formula & space group & system & theory & remark & result \\
\hline
O$_2$_Se in free-standing monolayer 1T-HfSe$_2$ & - & - & HSE06 hybrid DFT & the same atoms are lower as another defect; such values missed their lab check & (0/2−) defect level above the top of the valence band 0.80 eV; (0/2−) defect level below the bottom of the conduction band 0.56 eV; ε(0/-2) − E$_{vac}$ -5.34 eV \\
GaN (gallium nitride) & - & interstitial Mn ($\mathrm{Mn_{i}}$) & r²SCAN with HSE06 band edges & a lower state may be missing; less sure for a partly filled d or f shell; the host's gap may be too narrow & (2+/1+) defect level above the top of the valence band 2.41 eV; (2+/1+) defect level below the bottom of the conduction band 0.81 eV; (1+/0) defect level above the top of the valence band 3.07 eV; (1+/0) defect level below the bottom of the conduction band 0.14 eV \\
ScAl7N8 & Cm & interstitial Cr, an ordered alloy & G0W0@r²SCAN + r²SCAN relaxation energies & a lower state may be missing; less sure for a partly filled d or f shell; the host's gap may be too narrow; not converged with the cell's size; not checked against measurements & (1+/0) defect level above the top of the valence band 4.40 eV \\
excess Mo atom in non-crystalline Si$_2$N$_2$O & - & cell average, taking the minimum-energy configuration from each cell & r2SCAN meta-GGA & not checked against measurements; a learned potential made the glass; the guest binds to a flaw of the glass in some cells & (2+/1+) defect level above the top of the valence band 0.62 eV; (1+/0) defect level above the top of the valence band 1.45 eV \\
monoclinic HfO$_2$ & P2$_1$/c, monoclinic & Cd at the Hf position ($\mathrm{Cd_{Hf}}$), spin magnetic moments of 0 and 1 μB in charge states 0 and -1, respectively & DD-r²SCAN & one charge is never the lowest (negative U) & (0/1−) defect level above the top of the valence band 1.72 eV; (0/1−) defect level below the bottom of the conduction band 4.86 eV \\
wurtzite BeO & - & interstitial Ni ($\mathrm{Ni_{i}}$) & DD-RSH-CAM & a lower state may be missing; less sure for a partly filled d or f shell; the host's gap may be too wide; this method missed its lab check & (1−/2−) defect level above the top of the valence band 10.04 eV; (1−/2−) defect level below the bottom of the conduction band 1.63 eV \\
β-Si3N4 & P63/m & P on Si's site next to interstitial H, net spin 1 μB at charge -1 and 0 μB at charge -2 & HSE06 hybrid DFT & it has rearranged away from the named sites; one charge is never the lowest (negative U) & (1−/2−) defect level above the top of the valence band 4.12 eV; (1−/2−) defect level below the bottom of the conduction band 1.65 eV \\
alpha-quartz SiO$_2$ & - & Fe at the Si position ($\mathrm{Fe_{Si}}$), minimum-energy configuration at every charge state & DD-r²SCAN & not checked against measurements & (0/1−) defect level above the top of the valence band 3.00 eV; pressure coefficient of the (0/-1) charge transition level with respect to the valence band edge 51 meV/GPa; shift per unit pressure of the (0/-1) trap depth measured from the conduction band edge, E$_C$ − E$_T$ 78 meV/GPa \\